We ran DD-r2SCAN + one-dimensional multiphonon theory with HSE06 coupling on Cl_S in molybdenite (MoS2) (P63/mmc) (net spin 0 μB at charge +1 and 1 μB at charge 0) (remark: other routes probably dominate; such values missed their lab check badly, and real capture can be far faster) and found that its direct multiphonon capture cross-section at 300 K (hole capture at charge 0) is 3.6e-20 cm².
We ran DD-PBE0 on HSE06 geometries on the Al_Si–Mg_Si center in beta-N4Si3 (P63/m) (charge 0, spin 1/2, about C1 symmetry, nucleus: N with 2 Si at 1.65 to 1.66 Å and 1 Mg at 1.91 Å, 3.11 Å from the atom with the most spin) and found that its isotropic ¹⁴N hyperfine coupling a is 1.81 MHz, its axial ¹⁴N hyperfine coupling b (A∥ = a + 2b) is 1.91 MHz, its quadrupole coupling eQVzz/h of ¹⁴N is 1.31 MHz and its net spin on the atom (in its Voronoi cell) is 0.035 electrons.
We ran PBEsol on r2SCAN geometries on Ti-site Cr at the energy barrier top for 1/3[-12-10] shear on (10-10) in Ti (P63/mmc) (remark: not checked against measurements; this method finds another magnetic state) and found that its segregation energy (on the site nearest the fault plane, negative if bound) is -0.051 eV.
When the dissociation of adsorbed SiClI to adsorbed SiI and Cl on Sc/Si-terminated ScSi(010) (unit cell with c < a < b) is calculated with harmonic transition-state theory on rev-vdW-DF2 (remark: this method missed its lab check on barriers; the saddle is mainly another motion than the bond's breaking), the log10 of the forward rate constant in s⁻¹ (200 °C) is 12.0, the log10 of the forward rate constant in s⁻¹ (300 °C) is 12.0, the log10 of the forward rate constant in s⁻¹ (400 °C) is 12.1 and the log10 of the backward rate constant in s⁻¹ (300 °C, per site at unit coverages) is -2.1.